Simulation summary

* alpha-Al2O3, cobalt interstitial defect (Co(i)), spin-polarized, total moment 2 μB at charge state +1 and 1 μB at charge state 0: hybrid DFT (HSE06) (remark: one charge is never the lowest (negative U)) mass-weighted displacement ΔQ between the charge states (+1/0) 4.64 amu^½ Å, largest displacement of an atom between the charge states (+1/0) 0.51 Å